Simulation summary

- HfZr2 [P6/mmm]: r²SCAN V/N 22.6 Å^3/atom
- BaSi7N10 [Pc]: HSE06 theoretical minimum direct energy gap 5.49 eV
- Ti6Ga2N [P4/mmm], (201) surface: r²SCAN surface energy σ 2.00 J/m²
- TmNiGa [Pnma], (210) surface, no spin: r²SCAN surface energy σ 1.46 J/m²
- MgVO3 [Cmcm]: derived from the RPA on the spins' coupling (on r²SCAN+U's orbitals) (remark: too small to rank the orders) energy gain of the best antiparallel spin arrangement over parallel alignment in the random phase approximation 0.6 meV per magnetic atom
- LaZn3As3 [Pnma]: r²SCAN+rVV10 ΔH_f -0.71 eV atom⁻¹
- ordered CdTe0.2Se0.8 [P3m1], (11-20) surface: r²SCAN+rVV10 ionization potential (IP) 5.74 eV
- Sr2HfRuO6 [I4/m], double counting: following, bands: pbesol, kelvin: 600: PBEsol+DMFT at 600 K with no U on the anions, paramagnetic DMFT spectral gap in the paramagnetic state 0.0 eV, DMFT mass enhancement 2.20, γ per formula unit (DMFT) 39.8 mJ/(mol K²), maximum single-axis long-lived local moment of the paramagnetic phase from DMFT 1.08 μB, largest DMFT instantaneous local moment m_inst along the spin quantisation axis 1.745 μB